Computed values

Crystal & Space group & Method & Calculated E$_{g}$ (G0W0, no excitonic correction) [eV] \\
\hline
AlBr$_{2}$LiSe & C222$_{1}$, #20 & G0W0@r2SCAN, before the exciton & 6.08 \\
MgS$_{2}$Zn & Pmc2$_{1}$, #26 & G0W0@r2SCAN, before the exciton & 4.48 \\